DFT results

Q: What does PBEsol ΔSCF on r2SCAN+rVV10 geometries give for a surface Zr atom (bonded to 8 O; 1.9 Å below the adsorbate-free surface's top heavy atom) beside intact adsorbed Si(OEt)4 on hydroxylated monoclinic ZrO2(-111), with 4.5 bridging OH per nm² (coverage 0.75 per nm²) (remark: its lab check passed, but had no case like this; a bond of the surface opens; less sure for a transition metal in a compound)?
A: The binding energy offset of the zirconium 3d5/2 photoemission peak from the substrate's own peak is 0.19 eV.

Task: estimate the HSE06 ΔSCF on r2SCAN+rVV10 geometries result for a Zr atom (in C9H17N2O3Zr; bonded to 2 N and 5 C, and to O of the surface) of the adsorbed product of the step O-Zr(C5H5)(NMe2)2* + O3 → O-Zr(C5H5)(NMe2)(NMeCH2-OOOH)* (earlier: ZrCp(NMe2)3 binds at O-H and loses NMe2 as HNMe2) on α-cristobalite SiO2(101) with 4.9 single silanols per nm² (coverage 0.61 per nm²) (remark: not checked against measurements; the product may have lower forms; less sure for a transition metal in a compound).
Answer: Zr 3d5/2 CLS relative to gas-phase ZrCp(NMe2)3 reference (Zr bonded to 3 N and 5 C) 1.24 eV